Calculated properties

Crystal, Space group, Functional, Result
Co4As4SeS3, R3, PET-OMat-S (machine-learned potential), cell volume per atom 15 Å³ per atom
RhCu, R-3m, BEEF-vdW, ρλ figure of merit for basal-plane transport 4.931 10⁻¹⁶ Ω m²; out-of-plane (c-axis) ρλ product 5.928 10⁻¹⁶ Ω m²